First-principles data

PBE0-D3(BJ) run on gaseous AlF3(NMe3) finished: central-atom-to-ligand Al-F distance = 1.661 Å, central-atom-to-ligand Al-N distance = 1.984 Å, central Al atomic charge from intrinsic atomic orbitals = 1.61 e, net Bader charge on the Al center = 2.56 e
ωB97X-D3(BJ) run on intermediate minimum on the potential energy surface for the gas-phase ligand exchange TaF5 + AlCl3 → TaClF4 + AlCl2F, total spin 0, having both the existing and the new bonds finished: Al–F distance (bond formed in the reaction) = 1.79 Å, Al–F Mayer BO (bond made in the reaction) = 0.64
ωB97X-D3(BJ) run on intermediate of the gas-phase ligand exchange WF6 + Al(N(CH3)2)3 → W(N(CH3)2)F5 + Al(N(CH3)2)2F, total spin 0, having both the existing and the new bonds finished: Al–F distance (bond formed in the reaction) = 1.79 Å, Al–F Mayer BO (bond made in the reaction) = 0.61
ωB97X-D3(BJ) run on intermediate minimum on the potential energy surface for the gas-phase ligand exchange AlF3 + AlI3 → AlF2I + AlFI2, total spin 0, having both the existing and the new bonds finished: r(Al–F) of the scissile bond = 1.79 Å, bond order (Mayer) of the Al–F bond broken on going from reactants to products = 0.64, r(Al–I) of the scissile bond = 2.62 Å, bond order (Mayer) of the Al–I bond broken on going from reactants to products = 0.73, Al–I distance (bond formed in the reaction) = 2.58 Å, Al–I Mayer BO (bond made in the reaction) = 0.74
ωB97X-D3(BJ) run on transition state of the gas-phase ligand metathesis of RhF6 with AlCl3 yielding RhClF5 and AlCl2F, quartet path, step 1 of 2 finished: Al–F distance (bond formed in the reaction) = 1.74 Å, Al–F Mayer BO (bond made in the reaction) = 0.81
ωB97X-D3(BJ) run on gaseous AlFI⁺, singlet, cation of: fluoroiodoaluminium finished: distance between the aluminum and fluorine atoms = 1.602 Å, distance between the aluminum and iodine atoms = 2.325 Å, angle subtended at Al by F and I = 180 °
ωB97X-D3(BJ) run on gaseous AlFI⁻, singlet, anion of: fluoroiodoaluminium finished: distance between the aluminum and fluorine atoms = 1.715 Å, distance between the aluminum and iodine atoms = 2.753 Å, angle subtended at Al by F and I = 97 °
ωB97X-D3(BJ) run on post-reaction complex for the gas-phase ligand metathesis ZrF4 + Al(CH3)3 → Zr(CH3)F3 + Al(CH3)2F, in the singlet electronic state finished: Al–F distance (bond formed in the reaction) = 1.83 Å, Al–F Mayer BO (bond made in the reaction) = 0.57
ωB97X-D3(BJ) run on the product complex of the gas-phase ligand exchange AlF3 + Al(CH3)2Cl → AlClF2 + Al(CH3)2F, singlet finished: Al–F distance (bond formed in the reaction) = 1.87 Å, Al–F Mayer BO (bond made in the reaction) = 0.51
ωB97X-D3(BJ) run on intermediate minimum on the potential energy surface for the gas-phase ligand exchange SiF4 + AlH(CH3)2 → SiHF3 + Al(CH3)2F, total spin 0, having both the existing and the new bonds finished: Al–F distance (bond formed in the reaction) = 1.90 Å, Al–F Mayer BO (bond made in the reaction) = 0.46
ωB97X-D3(BJ) run on gaseous AlF2Cl, name: chlorodifluoroaluminium finished: center-to-ligand Al-F separation = 1.637 Å, distance between the aluminum and chlorine atoms = 2.061 Å, angle subtended at Al by Cl and F = 120 °, θ(F–Al–F) = 119 °
ωB97X-D3(BJ) run on post-reaction complex for the gas-phase ligand metathesis IrF6 + AlCl3 → IrClF5 + AlCl2F, quartet electronic state finished: Al–F distance (bond formed in the reaction) = 1.64 Å, Al–F Mayer BO (bond made in the reaction) = 1.18